First-principles data

When ZnCuO2 (P3m1) is calculated with PBE, the computed band gap is 0.00 eV.
We ran PBE on ordered Mg0.5Cd0.5O (Cm) and found that its density is 4.851 g/cm³, its mean distance to the nearest neighbour is 2.050 Å, its lattice constant a is 12.45 Å, its lattice constant b is 3.461 Å, its lattice constant c is 6.071 Å and its β of the conventional cell is 118.0 °.